orthorhombic SrYbHf2O6 (strontium ytterbium hafnium oxide) (space group Pmn2_1, No. 31) was studied in r2SCAN, where its total magnetic moment per atom equals 0.0 μB per atom.
rhombohedral LiCuSn2TeSe2 (space group R3m, No. 160) was studied in HSE06, where its total magnetic moment per atom equals 0.0 μB per atom.
trigonal LuMg2S3 (lutetium magnesium sulfide) (space group P-3m1, No. 164) was studied in r2SCAN+rVV10, where its total magnetic moment per atom equals 0.0 μB per atom.
Within r2SCAN, Zr2GaN (space group P63/mmc) is found to have a total magnetic moment per atom of 0.0 μB per atom.
hexagonal Pt-In-Bi compound Pt2InBi (space group P-6m2, No. 187) was studied in r2SCAN, where its total magnetic moment per atom equals 0.0 μB per atom.
Within r2SCAN, rhombohedral Rb6K6WO6 (rubidium potassium tungsten oxide) (space group R-3, No. 148) is found to have a total magnetic moment per atom of 0.0 μB per atom.
Within r2SCAN+rVV10, trigonal SbB3N3 (space group P-3, No. 147) is found to have a total magnetic moment per atom of 0.0 μB per atom.
tetragonal Lu2CrO6 (lutetium chromium oxide) (space group P4_2/nnm, No. 134) was studied in r2SCAN, where its total magnetic moment per atom equals 0.0 μB per atom.
cubic Rh2Sb (rhodium antimonide) (space group Fm-3m, No. 225) was studied in r2SCAN, where its total magnetic moment per atom equals 0.0 μB per atom.
rhombohedral Mo3Te3I (space group R-3, No. 148) was studied in r2SCAN, where its total magnetic moment per atom equals 0.0 μB per atom.
Within r2SCAN, cubic Sc4As3Se (space group Pm-3m, No. 221) is found to have a total magnetic moment per atom of 0.0 μB per atom.
Within r2SCAN+rVV10, rhombohedral Li4LuMgP3 (lithium lutetium magnesium phosphide) (space group R3m, No. 160) is found to have a total magnetic moment per atom of 0.0 μB per atom.
Within r2SCAN, La6Al14Sn20Sb19 (space group P-3m1) is found to have a total magnetic moment per atom of 0.0 μB per atom.
Within HSEsol, tetragonal Be5Sb2SiTe4 (space group P-4m2, No. 115) is found to have a total magnetic moment per atom of 0.0 μB per atom.
Within r2SCAN, monoclinic AgBi2Cu3O7 (silver bismuth copper oxide) (space group P2/m, No. 10) (remark: the magnetic order is undecided) is found to have a total magnetic moment per atom of 0.1 μB per atom.
Within HSE06, rhombohedral silver niobium oxide (AgNbO3) (space group R3c, No. 161) is found to have a total magnetic moment per atom of 0.0 μB per atom.